| Crystal | Case | Functional | Remark | Binding energy of F referenced to interstitial F (4.2 Å into the amorphous SiO2), Fermi energy at the CBM of GaN, positive = bound [eV] |
|---|---|---|---|---|
| O vacancy with added F near the interface of SiO2 on the polar faces of GaN | a-SiO2/GaN(000-1) N-face, interface 2, 1.4 Å into the a-SiO2 | HSE06 hybrid DFT | one site in one model; not checked against measurements | 0.30 |